Simulation summary

1. CH₃CH₂NHCH₃/Ru(101̄5): r2SCAN+rVV10//rev-vdW-DF2 (remark: the same calculation in rev-vdW-DF2 missed its lab check) ΔE_ads (negative for stable adsorption) -2.06 eV, E_f [CH₄(g)/NH₃(g)/H₂(g) reference] 0.67 eV
2. MoOCl4 adsorbed on α-cristobalite SiO2(101) with 4.9 single silanols per nm², coverage 0.61 per nm², intact: RPBE-D3//r2SCAN+rVV10 (remark: the same calculation in r2SCAN+rVV10 missed its lab check) binding energy to the surface (negative if bound) -0.72 eV
3. Si(nPr)Cl3 adsorbed on Mo(110), with half a layer of O in threefold hollows (2×1), non-dissociative adsorption, θ = 0.89 nm⁻²: vdW-DF2 (remark: not checked against measurements; at best metastable, as a reacted form is lower in r2SCAN+rVV10) binding energy to the surface (negative if bound) -0.66 eV
4. PF₃/Co(0001): r2SCAN+rVV10//rev-vdW-DF2 (remark: the same calculation in rev-vdW-DF2 missed its lab check) ΔE_ads (negative for stable adsorption) -1.77 eV, E_f [HF(g)/PH₃(g)/H₂(g) reference] -3.17 eV
5. NH₃ adsorbed on the hydroxylated anatase TiO₂ (001) surface (4.7 terminal OH nm⁻²), non-dissociative adsorption, θ = 0.78 nm⁻²: HSE06-D3//r2SCAN+rVV10 (remark: not checked against measurements; the real surface's reconstruction is left out; at best metastable, as a reacted form is lower in r2SCAN+rVV10) binding energy to the surface (negative if bound) -0.84 eV
6. HNMe2 adsorbed on amorphous Al2O3 with 7.2 F per nm², coverage 0.90 per nm², intact: ωB97M-V//r2SCAN+rVV10 (remark: not checked against measurements; one small patch, and a learned potential made the glass; the surface is metastable, as it has a lower form) binding energy to the surface (negative if bound) -2.08 eV
7. SiO adsorbed on Al/Ir-terminated IrAl(110): RPBE//rev-vdW-DF2 (remark: the same calculation in rev-vdW-DF2 missed its lab check; a pose that displaces a surface atom is lower) ΔE_ads (negative for stable adsorption) -2.46 eV, E_f [H₂O(g)/SiH₄(g)/H₂(g) reference] -1.10 eV
8. GaMe3 adsorbed on Si(111), with one CH3 on each top Si atom, non-dissociative adsorption, θ = 0.87 nm⁻²: ωB97M-V//r2SCAN+rVV10 (remark: not checked against measurements) binding energy to the surface (negative if bound) -0.47 eV